{"formula": "one F atom on defective freestanding ML 1H-MoS₂ (single S vacancy in the top plane)", "xc": "RPBE-D3(0) on r2SCAN+rVV10 geometries", "remark": "r2SCAN+rVV10 missed the one such barrier measured; bonds of the sheet break open; the atom probably desorbs more easily than it passes; partly strain, at r2SCAN+rVV10's lattice constant", "barrier to pass through the sheet from where it lands (from above) [eV]": 5.83, "barrier to pass through the sheet from where it lands (from below) [eV]": 3.71}